Simulation summary

Formula & System & Method & Remark & Result \\
\hline
rutile titania & Al_{Ti}-H_{i}, charge +1, spin 1/2, about C1 symmetry, nucleus: Ti with 6 O at 1.83 to 2.16 Å, 2.14 Å from the atom with the most spin & PBEsol on HSE06 geometries & - & isotropic ⁴⁷Ti hyperfine coupling a 1.97 MHz; axial ⁴⁷Ti hyperfine coupling b (A∥ = a + 2b) -0.12 MHz; quadrupole coupling eQVzz/h of ⁴⁷Ti 17.3 MHz; net spin on the atom (in its Voronoi cell) -0.015 electrons \\
tetragonal strontium titanium oxide & Ir_{Ti} center, charge +1, spin 1, about C1 symmetry, nucleus: Ti with 6 O at 1.86 to 2.11 Å, 3.99 Å from the atom with the most spin, mean of 2 alike & DD-PBE0 on HSE06 geometries & hardly checked against measurements for such a metal; some of the distortion may be the host's own & isotropic ⁴⁷Ti hyperfine coupling a 0.54 MHz; axial ⁴⁷Ti hyperfine coupling b (A∥ = a + 2b) -0.03 MHz \\